First-principles data

## oxygen adatom on free-standing monolayer hexagonal BN
dielectric-dependent range-separated hybrid r2SCAN results
remark: the conduction band edge is a weakly bound state; a charge is only barely stable; such values missed their lab check
E_CBM - E(-/2-): 0.02 eV

## gas-phase dissociative ionization e⁻ + LaEtCl2 → LaEtCl⁺ + Cl + 2 e⁻
PBE0-D3(BJ)//ωB97X-D3(BJ) results
remark: not checked against measurements
0 K thermochemical threshold energy: 10.58 eV

## reaction Ru(cyclo[CCHCHCHCHCH])(tmm)* → Ru(tmm)* + cyclo[CCHCHCHCHCH]* on Ru(0001), tmm: trimethylenemethane
harmonic transition-state theory on r2SCAN+rVV10//rev-vdW-DF2 results
remark: the same calculation in rev-vdW-DF2 missed its lab check on barriers
200 °C forward rate constant, log10(k/s⁻¹): 3.2
300 °C forward rate constant, log10(k/s⁻¹): 4.9
400 °C forward rate constant, log10(k/s⁻¹): 6.1
log10 of the reverse reaction rate per site in s⁻¹ at unit coverages and 300 °C: 10.2

## oxygen vacancy (V_O) in amorphous indium gallium zinc oxide with In:Ga:Zn = 3:1:2
HSE06 results
remark: a learned potential made the glass; probably too shallow; leaves out levels buried in the valence band; some of its traps are shallow in r2SCAN, and may ionise in a larger cell
standard deviation over sites of the occupied Kohn-Sham defect level, charge 0: 0.40 eV

## BH₂OCH(CH₂N(CH₃)₂)(CH₃)(ads) on Ni(111)
detailed balance with unit sticking on rev-vdW-DF2 results
remark: this method missed its lab check on binding energies
log₁₀ of the desorption rate coefficient in s⁻¹ at 200 °C: -0.9
log₁₀ of the desorption rate coefficient in s⁻¹ at 300 °C: 2.4
log₁₀ of the desorption rate coefficient in s⁻¹ at 400 °C: 4.6

## aqueous speciation reaction [NbOF₂(OH)(H₂O)₂] + HF = [NbOF₃(H₂O)₂] + H₂O
DLPNO-CCSD(T)/CBS//B3LYP-D4 plus ωB97M-V/SMD solvation with no outer waters results
remark: not checked against measurements, and ωB97M-V/SMD's mean absolute error on binding constants is 8.1 log units
base-10 logarithm of the equilibrium constant at 25 °C: 6.7

## aqueous [Pt(C₃H₄N₂)(OH)(H₂O)₂]⁺ ion, square planar, singlet, ligand bound by 1 ring N, protonated at ring N; ligand, in any protonation state: pyrazole
ωB97M-V/SMD//B3LYP-D4 with no outer waters results
Pt partial atomic charge (IAO): 0.86 e
intrinsic atomic orbital charge on the pyrazole ligand: 0.29 e
mean IAO charge of the aqua ligands: 0.20 e
IAO charge on the hydroxide ligand: -0.55 e
intrinsic atomic orbital (IAO) charge of the most positive hydrogen: 0.451 e

## (N₂)_i in a-GaZnO (Ga:Zn = 5:1), EF = E_CBM, with respect to N₂(g), site bordering a void, geometry at charge 0: N₂ molecule, both N atoms without metal bonds
r²SCAN results
remark: a learned potential made the glass; not checked against measurements; without dispersion; one site in one model
energy of formation for charge state 0: 0.96 eV

## the aqueous cleavage of the Ge-Si bond of Ge(SiH3)(OH)2-SiH3 (a cluster model of SiGe) by F⁻, 6 further explicit waters, etchant at 1 mol/L, direct path with no adduct
ωB97M-V/C-PCM//B3LYP-D4 results
remark: this method missed its lab check; the change with temperature is unreliable; ωB97M-V's barriers for Ge and SiGe are far above those from measured etch rates
log10(k_Eyring/s⁻¹) per bond at 80 °C with 1 mol/L etchant: -6.0

## BF3 adsorbed on α-cristobalite SiO2(101) with 4.9 single silanols per nm², coverage 0.61 per nm², intact
RPBE-D3//r2SCAN+rVV10 results
remark: the same calculation in r2SCAN+rVV10 missed its lab check
adsorption energy E_ads (negative = exothermic): -0.37 eV

## gaseous Sn(tBu)⁻, triplet, anion of: (tert-butyl)tin
ωB97X-D3(BJ) results
stockholder (Hirshfeld) charge on Sn: -0.54 e
Hirshfeld (stockholder) charge of the tertiary butyl group: -0.46 e
Hirshfeld spin on Sn: 1.77
Hirshfeld spin population on the tert-butyl ligand: 0.23

## diamond cubic Si (space group Fd-3m, no. 227), Laᵢ center, lowest-energy state along the hop path
HSE06 results
remark: the same calculation in r2SCAN missed its lab check
isotropic elastic dipole in charge state +3 with the Fermi level at the VBM (positive for lattice expansion): 23.5 eV

## arsenic substituted for silicon at the (101) twin boundary in MnP-structured NiSi, Γ = 1/1.01 atoms/nm²
RPBE results
remark: not checked against measurements
ΔE_seg for the lowest-energy segregation site, bulk NiSi substitutional reference (negative = attractive): -0.25 eV

## amorphous Ga-Zn-O with Ga:Zn = 1:1, O atom (bonded to 2 Ga and 1 Zn at 1.86 to 1.93 Å), pristine structure from quench run 1
LAK on r2SCAN geometries results
remark: such values missed their lab check; a learned potential made the glass
NQCC C_Q for ¹⁷O: 3.74 MHz

## ordered Hf₀.₅Zr₀.₅O₂ (space group Pc, no. 7), Oᵢ-Oᵢ pair, polar orthorhombic phase, Hf and Zr in alternate (001) planes, charge +2, on the O site with 2 Hf at 2.04 to 2.13 Å and 1 Zr at 2.17 Å and the O site with 2 Zr at 2.04 to 2.16 Å and 1 Hf at 2.13 Å, atom: Zr with 8 O at 2.08 to 2.39 Å, 2.4 Å from the defect
r²SCAN results
ground-state partial charge on zirconium from Bader analysis: 2.68 e
change in Zr Bader charge relative to the perfect crystal: 0.01 e

## SiO2 on Si0.5Ge0.5(001) strained to Si, O atom (bonded to 2 Si at 1.60 Å with an angle of 164°; 5.5 Å from the defect's centre; 3.6 Å into the amorphous SiO2 from the interface) at interstitial H (charge +1; 4.8 Å into the amorphous SiO2 from the interface) in a stack
PBEsol ΔSCF on HSE06 geometries results
remark: atoms' shifts narrowly missed their lab check; one small model of the interface; the alloy is an ordered stand-in
O 1s BE shift vs. the same atom without the defect: 0.47 eV
initial-state component of the O 1s CLS vs. the same atom in the defect-free cell: 0.47 eV
final-state contribution to the O 1s core-level shift relative to the same atom without the defect: 0.00 eV